First-principles data

Ge4SeS3 [P-1], Mg on Ge's site, an ordered alloy, on the 2i site with 3 S neighbours at a mean 2.44 Å by DD-RSH-CAM → distance between Mg and its nearest neighbor S in the 0 charge state 2.45 Å, off-centre displacement of the Mg atom at charge 0 0.47 Å